{"formula": "CuAu-ordered GaAlAs2", "sg": "P-4m2", "case": "Pt on Ga's site, an ordered alloy", "xc": "r2SCAN", "minimum Pt–As interatomic distance in charge state +2 [Å]": 2.43, "displacement of Pt from the lattice site in charge state +2 [Å]": 0.06, "minimum Pt–As interatomic distance in charge state -2 [Å]": 2.44, "displacement of Pt from the lattice site in charge state -2 [Å]": 0.07}
{"formula": "zinc-blende InAs", "sg": "F-43m", "case": "Pt on In's site", "xc": "DD-RSH-CAM", "minimum Pt–As interatomic distance in charge state +1 [Å]": 2.41, "displacement of Pt from the lattice site in charge state +1 [Å]": 0.16, "minimum Pt–As interatomic distance in charge state 0 [Å]": 2.43, "displacement of Pt from the lattice site in charge state 0 [Å]": 0.10}